Calculations on F on O's site in theta-Al2O3 in C2/m (charge 0, spin 1/2, on the O site with 3 Al at a mean 1.79 Å, about Cs symmetry, nucleus: Al with 6 O at 1.84 to 2.01 Å, 3.23 Å from the atom with the most spin, mean of 2 alike) with DD-PBE0 on HSE06 geometries (remark: this charge is never the stable one; the isotropic part lacks core polarization) yield a ²⁷Al isotropic hyperfine coupling constant of 26.6 MHz and an axial part b of the aluminum-27 hyperfine interaction (A∥ = A_iso + 2b) of 1.40 MHz.
Calculations on a vacancy of N in wurtzite AlN in P63mc (charge 0, spin 1/2, about Cs symmetry, nucleus: Al with 4 N at 1.88 to 1.90 Å, 5.89 Å from the atom with the most spin, mean of 2 alike) with DD-PBE0 on HSE06 geometries (remark: the isotropic part lacks core polarization) yield a ²⁷Al isotropic hyperfine coupling constant of 9.90 MHz and an axial part b of the aluminum-27 hyperfine interaction (A∥ = A_iso + 2b) of 1.02 MHz.